Simulation summary

Crystal	System	Theory	Remark	Result
InGaZnO4 (amorphous, low density, 4.75 g/cm³)	O atom (bonded to 2 In and 2 Zn at 2.00 to 2.23 Å), quenched structure 6, no defects	HSE06 on r2SCAN geometries	such values missed their lab check; a learned potential made the glass	¹⁷O C_Q -2.58 MHz
amorphous Ga-Zn oxide (Ga:Zn = 1:5)	O atom (bonded to 4 Zn at 1.88 to 2.34 Å), defect-free, quenched sample 2	r2SCAN with semicore states	such values missed their lab check; a learned potential made the glass; the sign means little, as η is near 1	¹⁷O C_Q 3.08 MHz
amorphous mixed oxide of indium, gallium and zinc in the atomic proportions 4:2:3	O atom (bonded to 3 In and 1 Ga at 1.82 to 2.35 Å), quenched structure 1, no defects	LAK on r2SCAN geometries	such values missed their lab check; a learned potential made the glass	¹⁷O C_Q -2.57 MHz
amorphous In-Ga-Zn oxide (In:Ga:Zn = 5:1:3)	O atom (bonded to 3 In and 1 Zn; 2.53 Å from the defect) at interstitial H (charge +1; as a hydroxyl; nearest metals Zn at 2.2 Å, Ga at 2.4 Å, In at 2.5 Å, In at 2.8 Å and In at 2.9 Å)	r2SCAN meta-GGA	such values missed their lab check; a learned potential made the glass	¹⁷O C_Q 2.28 MHz; EFG tensor asymmetry 0.22